Relaxed structures from a DFT study of Mg on C's site next to O on C's site in C (Fd-3m)

They can include metastable forms, forms that only their symmetry keeps from distorting, and reference structures, such as a clean host or a free molecule. Many lattices were held, and may come from another functional. Learned potentials proposed many of the starting structures, and made any amorphous part.

A supercell with the defect (94 C, 1 Mg and 1 O atoms, charge -2), relaxed in r2SCAN:
96
Lattice="-7.1196 3.5598 3.5598 -7.1196 -5.3397 1.7799 0 1.7799 8.8994" pbc="T T T"
C -4.008 -2.246 1.337
C -2.198 -0.516 1.333
C -6.685 -4.89 2.24
C -3.114 -1.372 2.234
C -4.925 0.257 2.233
C -1.363 0.446 2.213
C -4.906 -3.105 2.253
C -7.577 -4.008 3.123
C -5.792 -2.233 3.132
C -4.013 -0.502 3.144
C -7.537 -0.427 3.112
C -5.743 1.347 3.081
C -2.246 1.382 3.091
C -6.677 -3.127 4.02
C -4.895 -1.352 4.018
C -8.419 -1.298 4
C -6.638 0.448 3.988
C -3.126 0.458 3.984
C -8.444 2.194 4.017
C -4.873 2.241 3.989
C -10.153 -2.925 4.087
C -11.096 -2.164 4.915
C -7.554 -2.222 4.898
C -4.01 -2.211 4.885
C -5.769 -0.453 4.887
C -9.33 -0.433 4.899
C -2.223 -0.432 4.88
C -7.537 1.324 4.885
C -4.001 1.34 4.882
C -5.78 3.116 4.892
C -8.446 -3.12 5.793
C -10.241 -1.297 5.817
C -6.664 -1.339 5.784
C -3.111 -1.326 5.77
C -8.44 0.442 5.782
C -4.894 0.435 5.766
C -1.327 0.452 5.779
C -6.671 2.223 5.777
C -3.117 2.228 5.784
C -7.549 -4.002 6.686
C -9.342 -2.217 6.677
C -5.78 -2.233 6.681
C -7.553 -0.453 6.664
C -4.001 -0.461 6.653
C -11.12 -0.427 6.7
C -9.337 1.323 6.677
C -5.776 1.313 6.65
C -2.228 1.329 6.67
C -7.579 3.124 6.662
C -3.117 0.406 7.532
C -6.697 -3.091 7.598
C -12.015 -1.337 7.575
C -8.458 -1.321 7.557
C -4.899 -1.345 7.558
C -10.238 0.45 7.576
C -6.677 0.436 7.556
C -8.459 2.224 7.56
C -4.915 2.197 7.551
C -6.669 3.978 7.576
C -9.329 -0.455 8.433
C -5.797 -0.468 8.446
C -4.01 1.25 8.4
C -5.837 3.021 8.397
C -11.127 -2.229 8.459
C -7.601 -2.201 8.454
C -12.897 -0.456 8.471
C -7.579 1.314 8.455
C -10.227 -1.314 9.328
C -8.463 0.437 9.338
C -4.914 0.394 9.329
C -11.99 0.456 9.337
C -3.108 2.024 9.311
C -6.684 2.203 9.323
C -8.481 -3.121 9.362
C -6.698 -1.335 9.354
C -10.975 -0.297 10.09
C -7.593 -0.462 10.24
C -5.835 1.253 10.228
C -9.31 1.374 10.232
O -4.014 2.511 10.217
C -7.546 3.13 10.229
C -9.385 -2.233 10.266
C -5.788 -2.189 10.272
C -8.483 -1.338 11.145
C -6.706 0.409 11.128
C -10.195 0.495 11.088
C -8.424 2.246 11.114
C -6.686 4.043 11.137
Mg -11.724 -1.326 11.424
C -9.322 -0.39 12.037
C -11.124 1.344 12.01
C -9.333 3.102 12.007
C -7.585 4.882 12.045
C -13.048 -0.278 12.165
C -12.051 0.5 12.948
C -10.232 2.219 12.902

A supercell with the defect (94 C, 1 Mg and 1 O atoms, charge -2), relaxed in HSE06:
96
Lattice="-7.1196 3.5598 3.5598 -7.1196 -5.3397 1.7799 0 1.7799 8.8994" pbc="T T T"
C -4.008 -2.246 1.338
C -2.198 -0.516 1.334
C -6.685 -4.89 2.24
C -3.114 -1.372 2.235
C -4.923 0.258 2.231
C -1.363 0.446 2.213
C -4.906 -3.104 2.254
C -7.577 -4.007 3.123
C -5.792 -2.233 3.132
C -4.012 -0.502 3.144
C -7.537 -0.427 3.112
C -5.743 1.347 3.081
C -2.244 1.382 3.092
C -6.678 -3.126 4.02
C -4.895 -1.351 4.017
C -8.418 -1.298 4
C -6.637 0.448 3.988
C -3.125 0.458 3.984
C -8.444 2.194 4.017
C -4.873 2.241 3.989
C -10.153 -2.924 4.088
C -11.097 -2.161 4.918
C -7.554 -2.221 4.898
C -4.01 -2.211 4.885
C -5.769 -0.453 4.887
C -9.331 -0.434 4.899
C -2.223 -0.432 4.88
C -7.537 1.323 4.885
C -4.001 1.34 4.882
C -5.78 3.116 4.892
C -8.446 -3.12 5.793
C -10.24 -1.296 5.818
C -6.664 -1.339 5.784
C -3.11 -1.326 5.77
C -8.44 0.442 5.782
C -4.893 0.435 5.766
C -1.327 0.451 5.779
C -6.671 2.223 5.777
C -3.116 2.227 5.784
C -5.776 1.312 6.65
C -7.548 -4.002 6.686
C -9.342 -2.217 6.677
C -5.78 -2.233 6.681
C -7.553 -0.453 6.664
C -4.002 -0.461 6.653
C -11.121 -0.427 6.7
C -9.337 1.323 6.678
C -2.228 1.329 6.67
C -7.579 3.124 6.661
C -3.116 0.406 7.533
C -4.914 2.194 7.548
C -6.698 -3.09 7.597
C -12.014 -1.337 7.575
C -8.458 -1.321 7.556
C -4.898 -1.345 7.558
C -10.237 0.45 7.576
C -6.677 0.435 7.556
C -8.459 2.224 7.56
C -6.671 3.978 7.573
C -9.329 -0.455 8.433
C -5.797 -0.468 8.446
C -4.011 1.25 8.4
C -5.841 3.016 8.392
C -11.126 -2.23 8.459
C -7.601 -2.202 8.455
C -12.897 -0.456 8.471
C -7.58 1.313 8.455
C -10.224 -1.315 9.326
C -8.464 0.437 9.339
C -4.914 0.394 9.329
C -11.99 0.457 9.336
C -3.11 2.025 9.313
C -6.686 2.2 9.324
C -8.48 -3.121 9.362
C -6.698 -1.335 9.354
C -10.971 -0.294 10.089
C -7.593 -0.462 10.24
C -5.835 1.253 10.228
C -9.309 1.375 10.231
O -4.018 2.507 10.214
C -7.546 3.13 10.229
C -9.385 -2.234 10.266
C -5.789 -2.188 10.272
C -8.483 -1.338 11.146
C -6.706 0.409 11.129
C -10.192 0.497 11.09
C -8.424 2.246 11.114
C -6.687 4.042 11.14
Mg -11.73 -1.327 11.418
C -9.319 -0.387 12.036
C -11.123 1.344 12.011
C -9.333 3.102 12.007
C -7.586 4.882 12.045
C -13.049 -0.276 12.169
C -10.232 2.219 12.902
C -12.049 0.503 12.951

A supercell with the defect (94 C, 1 Mg and 1 O atoms, charge -2), relaxed in PBEsol:
96
Lattice="-7.1196 3.5598 3.5598 -7.1196 -5.3397 1.7799 0 1.7799 8.8994" pbc="T T T"
C -4.008 -2.246 1.337
C -2.197 -0.518 1.334
C -6.685 -4.89 2.24
C -3.114 -1.372 2.235
C -4.926 0.259 2.234
C -1.364 0.445 2.212
C -4.906 -3.104 2.254
C -7.578 -4.008 3.123
C -5.792 -2.232 3.132
C -4.013 -0.503 3.146
C -7.536 -0.426 3.112
C -5.742 1.347 3.08
C -2.245 1.381 3.092
C -6.678 -3.127 4.02
C -4.896 -1.352 4.018
C -8.418 -1.298 4
C -6.636 0.448 3.988
C -3.126 0.457 3.983
C -8.444 2.192 4.017
C -4.874 2.242 3.989
C -10.146 -2.921 4.094
C -11.098 -2.163 4.916
C -7.554 -2.222 4.897
C -4.01 -2.211 4.886
C -5.769 -0.453 4.886
C -9.331 -0.434 4.899
C -2.223 -0.433 4.88
C -7.536 1.323 4.885
C -4.001 1.34 4.882
C -5.78 3.116 4.892
C -8.447 -3.121 5.792
C -10.241 -1.297 5.818
C -6.665 -1.339 5.783
C -3.11 -1.326 5.77
C -8.439 0.442 5.782
C -4.893 0.434 5.766
C -1.327 0.451 5.779
C -6.671 2.223 5.777
C -3.117 2.227 5.784
C -5.776 1.312 6.649
C -7.549 -4.002 6.685
C -9.342 -2.217 6.676
C -5.781 -2.233 6.68
C -7.552 -0.453 6.664
C -4.002 -0.461 6.653
C -11.121 -0.427 6.701
C -9.336 1.322 6.678
C -2.228 1.329 6.67
C -7.579 3.124 6.661
C -3.116 0.406 7.533
C -4.915 2.196 7.55
C -6.698 -3.09 7.596
C -12.015 -1.338 7.575
C -8.458 -1.321 7.555
C -4.899 -1.345 7.558
C -10.238 0.45 7.577
C -6.677 0.435 7.556
C -8.459 2.224 7.56
C -6.67 3.978 7.574
C -9.329 -0.455 8.433
C -5.798 -0.469 8.446
C -4.012 1.252 8.402
C -5.843 3.016 8.391
C -11.126 -2.23 8.459
C -7.602 -2.201 8.455
C -12.898 -0.456 8.47
C -7.58 1.312 8.454
C -10.225 -1.317 9.327
C -8.464 0.436 9.338
C -4.914 0.395 9.329
C -11.992 0.456 9.336
C -3.107 2.025 9.311
C -6.685 2.201 9.323
C -8.481 -3.122 9.362
C -6.698 -1.335 9.354
C -10.969 -0.293 10.085
C -7.593 -0.462 10.24
C -5.834 1.255 10.226
C -9.309 1.374 10.231
O -3.997 2.521 10.234
C -7.545 3.13 10.229
C -9.385 -2.234 10.266
C -5.789 -2.188 10.273
C -8.484 -1.338 11.144
C -6.705 0.409 11.129
C -10.194 0.496 11.09
C -8.423 2.246 11.114
C -6.686 4.041 11.139
Mg -11.736 -1.327 11.413
C -9.321 -0.39 12.035
C -11.123 1.343 12.011
C -9.333 3.102 12.007
C -7.586 4.882 12.045
C -13.053 -0.273 12.17
C -12.05 0.501 12.949
C -10.232 2.219 12.902

A supercell with the defect (94 C, 1 Mg and 1 O atoms, charge -2), relaxed in RPBE:
96
Lattice="-7.1196 3.5598 3.5598 -7.1196 -5.3397 1.7799 0 1.7799 8.8994" pbc="T T T"
C -4.008 -2.246 1.337
C -2.196 -0.518 1.333
C -6.685 -4.89 2.24
C -3.114 -1.372 2.235
C -4.928 0.258 2.236
C -1.364 0.445 2.213
C -4.906 -3.104 2.254
C -7.578 -4.008 3.123
C -5.792 -2.233 3.132
C -4.013 -0.503 3.146
C -7.536 -0.427 3.112
C -5.743 1.346 3.081
C -2.245 1.381 3.092
C -6.678 -3.127 4.02
C -4.896 -1.353 4.019
C -8.419 -1.298 3.999
C -6.637 0.448 3.988
C -3.125 0.457 3.983
C -8.443 2.192 4.017
C -4.874 2.241 3.988
C -10.148 -2.921 4.093
C -11.098 -2.164 4.915
C -7.554 -2.222 4.897
C -4.01 -2.211 4.886
C -5.769 -0.453 4.887
C -9.331 -0.434 4.899
C -2.223 -0.433 4.88
C -7.536 1.322 4.885
C -4.001 1.34 4.882
C -5.78 3.116 4.892
C -8.447 -3.121 5.792
C -10.241 -1.297 5.818
C -6.665 -1.339 5.784
C -3.11 -1.326 5.77
C -8.44 0.442 5.782
C -4.893 0.435 5.766
C -1.327 0.451 5.779
C -6.671 2.223 5.777
C -3.117 2.227 5.784
C -5.776 1.312 6.65
C -7.549 -4.002 6.685
C -9.342 -2.217 6.676
C -5.781 -2.233 6.68
C -7.553 -0.453 6.664
C -4.002 -0.461 6.653
C -11.121 -0.427 6.7
C -9.336 1.322 6.678
C -2.228 1.329 6.669
C -7.579 3.124 6.662
C -3.116 0.406 7.533
C -6.698 -3.09 7.596
C -12.015 -1.338 7.575
C -8.458 -1.321 7.555
C -4.899 -1.345 7.558
C -10.238 0.45 7.577
C -6.677 0.435 7.556
C -8.459 2.224 7.56
C -4.915 2.197 7.55
C -6.67 3.979 7.575
C -9.329 -0.455 8.433
C -5.798 -0.468 8.446
C -4.012 1.252 8.401
C -5.839 3.02 8.394
C -11.127 -2.23 8.459
C -7.602 -2.201 8.454
C -12.898 -0.456 8.47
C -7.579 1.313 8.454
C -10.226 -1.317 9.327
C -8.464 0.437 9.338
C -4.914 0.395 9.329
C -11.992 0.456 9.336
C -3.104 2.025 9.308
C -6.685 2.202 9.323
C -8.48 -3.122 9.361
C -6.698 -1.335 9.354
C -10.971 -0.294 10.086
C -7.594 -0.462 10.24
C -5.834 1.255 10.226
C -9.309 1.374 10.231
O -3.996 2.524 10.235
C -7.545 3.13 10.229
C -9.385 -2.235 10.265
C -5.789 -2.188 10.272
C -8.484 -1.339 11.144
C -6.706 0.409 11.128
C -10.194 0.495 11.089
C -8.424 2.246 11.114
C -6.686 4.041 11.138
Mg -11.733 -1.324 11.416
C -9.321 -0.39 12.035
C -11.123 1.343 12.01
C -9.333 3.101 12.007
C -7.585 4.881 12.045
C -13.052 -0.275 12.168
C -12.05 0.501 12.948
C -10.232 2.219 12.902
